DFT results

Compound, Case, Method, Shortest Au-Au distance within the cluster [Å], Shortest distance to a surface O atom [Å], Net Bader charge on the cluster [e], Net Hirshfeld spin moment on the cluster [μB], Adhesion energy against the free cluster frozen in this shape (positive if bound) [eV]
cluster of 6 gold atoms on hydroxylated monoclinic HfO2(-111) with terminal and bridging OH densities of 2.3 and 2.3 per nm², most favorable stacked or standing-up configuration, r2SCAN+rVV10, 2.55, 2.20, -0.16, 0.0, 3.31